Simulation summary

rev-vdW-DF2 run on solid Hf2(C6H15NSi)2(NMe2)4 (C6H15NSi has SMILES CC[Si]([N-2])(CC)CC), molecular crystal, space group P21/c, 2 formula units per primitive cell, hypothetical packing copied from the Ti analogue finished: average length of the Hf–N bonds = 2.047 angstrom, mean bridged hafnium–hafnium distance = 3.034 angstrom, nearest C–H distance between neighboring molecules = 2.68 angstrom, shortest intermolecular H···H distance = 2.17 angstrom, shortest intermolecular C···C distance = 3.65 angstrom